We ran PBE on SnAu2Ag4In5 (Cm) (remark: doubtful: it includes the strain energy of another functional's geometry) and found that its energy of mixing ΔE_mix (reference states: Au3Ag4In5 and Sn3Ag4In5, both in space group Cm) is 28.78 meV/atom.